Computed values

We ran GGA-PBEsol on neutral hydrogen at an interstitial site (Hᵢ) in rhombohedral InBiO₃ (R32) (periodic cell with 30 atoms) and found that its largest shift of a host atom is 0.795 Å. We ran GGA-PBE on a neutral Pb interstitial in KPb2 (Fd-3m) (24-atom cell) and found that its largest shift of a host atom is 1.378 Å. We ran GGA-PBE on neutral oxygen at an interstitial site (Oᵢ) in epsilon-TaN (P-62m) (periodic cell with 36 atoms) and found that its largest shift of a host atom is 0.077 Å. When a neutral oxygen-site vacancy (VO) in tetragonal TiGeO₄ (I4₁/a) (periodic cell with 24 atoms) is calculated with GGA-PBEsol, the largest shift of a host atom is 0.373 Å.